Calculated properties

gas-phase ion-pair process e⁻ + (CF3)2CHOH → CF3CHOH⁺ + CF3⁻ + e⁻, parent molecule: hexafluoroisopropanol by B2GP-PLYP-D3(BJ)//ωB97X-D3(BJ) (remark: not checked against measurements) → thermodynamic threshold (T = 0 K) 10.25 eV
dissociative electron attachment to gas-phase GaHCl yielding Cl⁻ and GaH by r2SCAN-D4//ωB97X-D3(BJ) (remark: not checked against measurements) → thermodynamic threshold (T = 0 K) -0.39 eV
gas-phase dissociative ionization e⁻ + ZnMe(dmae) → ZnMe + dmae⁺ (rearranged) + 2 e⁻, dmae: 2-dimethylaminoethoxo by r2SCAN-D4//ωB97X-D3(BJ) (remark: not checked against measurements) → thermodynamic threshold (T = 0 K) 9.08 eV
the gas-phase dissociative ionization e⁻ + Mg(SiH3)2 → Mg(SiH3)⁺ + SiH3 + 2 e⁻ by PBE0-D3(BJ)//ωB97X-D3(BJ) (remark: not checked against measurements) → thermodynamic threshold (T = 0 K) 8.96 eV
gas-phase dissociative electron attachment e⁻ + PMe2(NEt2) → PMe2 + NEt2⁻ by ωB97M-V//ωB97X-D3(BJ) (remark: not checked against measurements) → thermodynamic threshold (T = 0 K) 2.29 eV
dissociative electron ionisation of an isolated GeH2Cl molecule giving neutral GeH2, Cl⁺ and 2 outgoing electrons by B2GP-PLYP-D3(BJ)//ωB97X-D3(BJ) (remark: not checked against measurements) → thermodynamic threshold (T = 0 K) 15.92 eV
dissociative electron ionisation of an isolated MoF3Cl3 molecule giving neutral MoF2Cl3, F⁺ and 2 outgoing electrons by r2SCAN-D4//ωB97X-D3(BJ) (remark: not checked against measurements) → thermodynamic threshold (T = 0 K) 20.99 eV
gas-phase dissociative electron attachment e⁻ + Hhfac → CF3CCHC(O)CF3 + OH⁻, parent molecule: hexafluoroacetylacetone (enol) by r2SCAN-D4//ωB97X-D3(BJ) (remark: not checked against measurements) → thermodynamic threshold (T = 0 K) 3.46 eV
the gas-phase ion-pair formation e⁻ + Ni(MeCp)(OH) → Ni(OH)⁺ + MeCp⁻ + e⁻ by B2GP-PLYP-D3(BJ)//ωB97X-D3(BJ) (remark: not checked against measurements) → thermodynamic threshold (T = 0 K) 10.19 eV
the gas-phase ion-pair formation e⁻ + Si(CF3) → Si⁺ + CF3⁻ + e⁻ by PBE0-D3(BJ)//ωB97X-D3(BJ) (remark: not checked against measurements) → thermodynamic threshold (T = 0 K) 9.42 eV
the gas-phase dissociative ionization e⁻ + ZnMeI → ZnI + CH3⁺ + 2 e⁻ by CCSD(T)//ωB97X-D3(BJ) (remark: not checked against measurements) → thermodynamic threshold (T = 0 K) 12.96 eV
gas-phase dissociative electron attachment e⁻ + SnH(OMe)2 → SnH(OMe) + OCH3⁻ by CCSD(T)//ωB97X-D3(BJ) (remark: not checked against measurements) → thermodynamic threshold (T = 0 K) 0.25 eV